Simulation summary

1. Sc₃Zn₃N (110) [Fd3̄m]: r2SCAN surface energy 1.68 J/m2
2. Ti₃MoIr₂ (101̄3) [P3̄m1]: r2SCAN surface energy 2.99 J/m2